Computed values

r2SCAN+rVV10 run on monoclinic C5H12ClNO (P21/c) finished: mean electron effective mass = 3.30 m_e
r2SCAN run on tetragonal BiGaRh2Nb2 (I-42d) finished: electrons per atom (filled shells, Ga 4p) = 2.3, band centre from the valence band top (filled shells, Ga 4p) = -2.09 eV, electrons per atom (filled shells, Bi 6s) = 1.6, band centre from the valence band top (filled shells, Bi 6s) = -11.76 eV, electrons per atom (filled shells, Bi 6p) = 3.4, band centre from the valence band top (filled shells, Bi 6p) = -3.47 eV
r2SCAN+rVV10 shifted to the HSE06 gap run on Cs2H4TeO6 (C2/c) finished: refractive index at 589 nm (at 29° from a) = 1.64, refractive index at 589 nm (along b) = 1.64, refractive index at 589 nm (at 20° from c) = 1.65
r2SCAN+U run on triclinic Cr5O10P2 (P-1) finished: elastic constant (C44) = 60.1 GPa, elastic constant (C55) = 43.4 GPa, elastic constant (C66) = 53.1 GPa, elastic constant (C14) = -4.3 GPa, elastic constant (C15) = -28.4 GPa, elastic constant (C16) = 20.8 GPa
r2SCAN run on tetragonal magnesium gallium sulfide (P-42m) finished: gap slope with pressure = 84.3 meV/GPa, computed gap slope with log volume = -4.23 eV, computed least direct gap slope with log volume = -3.89 eV, hydrostatic bulk modulus = 50.2 GPa
r2SCAN run on BaIrPd2In4 (R-3m) finished: interband ε2 (3 eV) = 9.7, interband ε2 (5 eV) = 7.0
r2SCAN run on rhombohedral SnIn6 (R-3) finished: electrons per atom (filled shells, Sn 5p) = 2.4, band centre from the Fermi level (filled shells, Sn 5p) = -2.90 eV
r2SCAN run on rhombohedral PuCaO4 (R-3m) finished: electron density of states mass = 4.9 m_e, effective density of conduction states at 300 K = 2.7e+20 per cm³, distance to the next conduction band of its spin = 0.23 eV, distance to the conduction bottom of the other spin = 0.71 eV, hole mass = 1.8 m_e, hole density of states mass = 1.2 m_e
r2SCAN run on orthorhombic barium tetraborate (Pmn21) finished: mean Bader basin volume (Ba) = 20.8 Å³, mean Bader basin volume (B) = 1.2 Å³, mean Bader basin volume (O) = 11.6 Å³
r2SCAN run on orthorhombic AlPdTi2 (Cmmm) finished: nearest neighbours (Pd–Al) = 2.77 Å, nearest neighbours (Ti–Ti) = 2.77 Å
r2SCAN+rVV10 run on Rb3Sc3NpS8 (R-3m) finished: mean Bader charge (Rb) = 0.81 e, mean Bader charge (Sc) = 1.89 e, mean Bader charge (Np) = 2.03 e, mean Bader charge (S) = -1.27 e
r2SCAN+rVV10 run on monoclinic USr2Na3Te6 (C2/m) finished: computed band gap = 0.95 eV
r2SCAN+U run on Ca2MnF6 (P42/mnm) finished: bulk over shear modulus = 3.09, longitudinal sound speed = 6.05 km/s, transverse sound speed = 2.88 km/s, mean sound speed = 3.24 km/s, Debye temperature = 391 K, minimum lattice thermal conductivity = 1.1 W/(m K)
r2SCAN run on orthorhombic ordered Mg2.5Zn0.5Au (Pbam) finished: permittivity at 633 nm (ε1) = -24, permittivity at 633 nm (ε2) = 15
r2SCAN+U run on tetragonal UCs2Br5Cl (I4mm) finished: energy above hull = 2 meV/atom, density = 4.48 g/cm³
r2SCAN run on tetragonal Sn2Co4Mn2C (I4/mmm) finished: electrons per atom (filled shells, Sn 5p) = 3.0, band centre from the Fermi level (filled shells, Sn 5p) = -4.11 eV, electrons per atom (filled shells, C 2p) = 3.5, band centre from the Fermi level (filled shells, C 2p) = -4.92 eV
r2SCAN run on BaYOsO6 (P312) finished: electron density of states mass = 3.1 m_e, effective density of conduction states at 300 K = 1.4e+20 per cm³, distance to the next conduction band of its spin = 0.15 eV, distance to the conduction bottom of the other spin = 0.18 eV, hole mass = 6.9 m_e, hole density of states mass = 8.7 m_e
r2SCAN+rVV10 run on monoclinic SnTlIF2 (P21/m) finished: volume = 26.4 Å³/atom
r2SCAN+rVV10 run on Cd2(C4O4)(OH)2 (Pbca) finished: hydrostatic bulk modulus = 55.4 GPa
r2SCAN run on Bi6ZnO8(SO4)2 (C2) finished: bulk modulus = 53 GPa
HSE06 run on orthorhombic SnGa2Se4 (Cccm) finished: computed band gap = 2.02 eV
r2SCAN run on tetragonal Rh5La2P2 (P4/mmm) finished: mean Bader charge (La) = 1.55 e, mean Bader charge (Rh) = -0.50 e, mean Bader charge (P) = -0.30 e
r2SCAN run on tetragonal Al4GaAg3Sr2 (P-4m2) finished: absorption of a small sphere in water (400 to 700 nm) = 23 μm²/μm³, absorption of a small sphere in water (700 to 1350 nm) = 5.6 μm²/μm³
r2SCAN+U run on triclinic nickel(II) metavanadate (P-1) finished: effective density of valence states at 300 K = 2.2e+20 per cm³, distance to the next valence band of its spin = 0.11 eV, distance to the valence top of the other spin = 0.13 eV